amorphous indium-zinc oxide (2:1 In:Zn), O atom (bonded to 4 In; 2.40 Å from the defect) at interstitial H (charge +1; as a hydroxyl; nearest metals Zn at 2.3 Å, In at 2.6 Å, In at 2.7 Å, In at 2.8 Å and In at 3.0 Å)
functional: r²SCAN
remark: such values missed their lab check; a learned potential made the glass
quadrupole coupling C_Q of ¹⁷O: 3.24 MHz
field-gradient asymmetry η: 0.58

H-terminated (111) face of diamond, neutral Si atom on C's site, surface supercell of 0.88 nm²
functional: ωB97M-V//r2SCAN+rVV10
remark: r2SCAN+rVV10 missed its lab check
segregation energy from the eighth atomic layer to the top atomic layer (negative if favourable): -1.66 eV
segregation energy from the eighth atomic layer to the second atomic layer (negative if favourable): -1.35 eV
segregation energy from the eighth atomic layer to the third atomic layer (negative if favourable): -0.49 eV
segregation energy from the eighth atomic layer to the fourth atomic layer (negative if favourable): -0.10 eV

GeSe glass, reaction Ge-Se + NH3 → Ge-NH2 + H-Se of one molecule with one Ge-Se bond, one typical 2.4 Å bond, attacked Ge coordination: 2 Se + 2 Ge, leaving Se coordination: 2 Ge, angle at leaving Se: 94°
functional: transition-state theory on r2SCAN+rVV10
remark: not checked against measurements; a learned potential made the glass; other bonds change too; may be several orders of magnitude too high; a higher saddle may lie on the way; no tunnelling or back reaction
log10 of the rate constant in s⁻¹ (once the molecule is beside the bond, 25 °C): -9.1
log10 of the rate per bond in s⁻¹ (in equilibrium with the gas at 1 bar, 25 °C): -22.8

Nb(110) + 3.3 O/nm² (adsorbed on the bare surface), cell area 0.92 nm²
functional: r2SCAN+rVV10
mean Bader charge before the modification (surface Nb bonded to 1 O of the added atoms): -0.11 e
mean Bader charge after the modification (surface Nb bonded to 1 O of the added atoms): 0.31 e
mean length of the intact back bonds to Nb before the modification (surface Nb bonded to 1 O of the added atoms): 2.827 Å
mean length of the intact back bonds to Nb after the modification (surface Nb bonded to 1 O of the added atoms): 2.856 Å

SiBrCH3* → SiCH3* + Br* step on ZrSi2(021) with Si termination and axes c < a < b
functional: rev-vdW-DF2
Si-Br distance in the transition state (breaking bond): 2.77 Å
magnitude of the transition state's imaginary frequency (rigid slab): 78 cm-1
net Bader charge on the adsorbate in the transition state: -0.47 e
zero-point correction to the forward barrier: -0.01 eV

TiN(111) with a complete NH monolayer at the would-be N positions, Cl atom (in AlCl2; bonded to Al; accepting an H bond from N; one of 2 alike) of the adsorbed product of the step N-H* + AlCl3 → N-AlCl2* + HCl, at a coverage of 1.08/nm²
functional: r2SCAN ΔSCF on r2SCAN+rVV10 geometries
remark: not checked against measurements; an idealized termination; the product may have lower forms
core-level Cl 2p3/2 binding-energy shift (relative to Cl bonded to Al in gaseous AlCl3, after adding the adsorbate-free surface's work function): -4.79 eV
initial-state part of the Cl 2p3/2 shift (relative to Cl bonded to Al in gaseous AlCl3, after adding the adsorbate-free surface's work function): -2.95 eV
final-state (screening) part of the Cl 2p3/2 shift (relative to Cl bonded to Al in gaseous AlCl3, after adding the adsorbate-free surface's work function): -1.84 eV

F-43m phase of BP with C-for-B substitution at 6.25% of the B positions (doping level 2.7×10²¹ cm⁻³), periodically repeated neutral dopants, lattice constants fixed at the undoped r2SCAN values, no SOC
functional: HSE06 on r2SCAN geometries
remark: not checked against measurements; the Fermi level is uncertain
Fermi level above the conduction band edge: 0.472 eV

vapor-phase oxidative addition (OA) step MoCl4 + H2S → MoH(SH)Cl4
functional: ωB97M-V//ωB97X-D3(BJ)
remark: this method missed its lab check on transition metals' reaction enthalpies; a species has a lower, rearranged form; the bond is only partly broken in the product
reaction enthalpy at 298 K: 135.4 kJ/mol
Gibbs energy of reaction at 100 °C and 1 bar: 191.8 kJ/mol
Gibbs energy of reaction at 200 °C and 1 bar: 206.4 kJ/mol
Gibbs energy of reaction at 300 °C and 1 bar: 220.8 kJ/mol
Gibbs energy of reaction at 400 °C and 1 bar: 234.9 kJ/mol